Simulation summary

With DFT-PBE, we obtain for L12 ScAl3 (Pm-3m) an electronic density of states near the Fermi level (within about 0.2 eV) of 0.323 states/eV per atom and an average Fermi velocity of 7.292 10⁵ m/s. Calculations on TiSn2SSe5 (Cm, monoclinic) with r2SCAN+rVV10 yield an electronic density of states near the Fermi level (within about 0.4 eV) of 0.206 states/eV per atom. With DFT-PBE, we obtain for the (010) surface of MnPd4Zn (P21/m, monoclinic) (film 6.2 angstroms in thickness) (remark: not the ground state) a surface energy per unit area of 1.40 J/m2. With PET-OMat-S+D3(BJ) (machine-learned potential), we obtain for a 2D sheet of InGaSe2 (P3m1, trigonal) (4-layer) an energy of cleavage of 0.31 J/m2. With PBE+D3(BJ), we obtain for Hf3ZrN4Cl4 (Cm, monoclinic) an enthalpy of formation of -1.98 eV atom⁻¹. Calculations on ruthenium-site aluminum (Al_Ru) in RuIrO4 (P-421m, tetragonal) (on 1 of 4 sublattice sites) with DFT-r2SCAN yield a unit-cell edge length a of 4.481 angstrom, a unit-cell parameter c of 6.219 angstrom, a ⟨dNN⟩ (dopant site, 6-fold coordination) of 1.911 angstrom and a per-atom volume change ΔV/V0 of -1.730 %. Calculations on Mg8ZnCdO10 (C2/m) with SevenNet-0+D3(BJ) (machine-learned potential) yield an incompressibility of 150 GPa. With r2SCAN+D3(BJ), we obtain for Zr substituting for Sn in TiSn2S6 (P-3m1) (1 in 8) a substitution energy of -3.18 eV. Calculations on Ge3C (P-4m2, tetragonal) with GFN1-xTB (tight binding) yield an electronic density of states near the Fermi level (within about 0.4 eV) of 0.084 states/eV per atom. Calculations on nitrogen-site carbon (C_N) (next to 3 Si) in Ge3Si3N8 (R3, rhombohedral) (on 1 of 16 sublattice sites) with DFT-PBE yield a calculated largest eigenvalue gap in the neighborhood of the Fermi level of 1.188 eV and a calculated highest occupied to lowest unoccupied eigenvalue gap of 0.875 eV. With rigid-ion Morse (force field), we obtain for MgCo3O4 (C2/m) (remark: not the ground state) a lowest zone-centre optic mode frequency (negative when imaginary) of 147.4 cm⁻¹. Calculations on a (110) film of InAs (about 9 Å thick, with N for the outermost As) with PBE0@PBE yield a conduction band minimum below the vacuum level of 4.92 eV. Calculations on HfZrTiGeO8 (I-4, tetragonal) with DFT-PBE yield an enthalpy of formation of -2.88 eV atom⁻¹. Calculations on hafnium-site antimony (Sb_Hf) in hafnon (HfSiO4) (on 1 of 6 sublattice sites) with DFT-PBE yield a unit-cell edge length a of 6.642 angstrom, a unit-cell parameter c of 6.036 angstrom, a ⟨dNN⟩ (dopant site, 8-fold coordination) of 2.257 angstrom and a per-atom volume change ΔV/V0 of 1.153 %. With DFT-PBEsol, we obtain for PtAu (P-6m2, hexagonal) a volume per atom of 16.0 Å3/atom. Calculations on oxygen-site chlorine (Cl_O) in rutile RuO2 (on 1 of 16 sublattice sites) with DFT-PBEsol yield an electronic density of states near the Fermi level (within about 0.4 eV) of 0.645 states/eV per atom.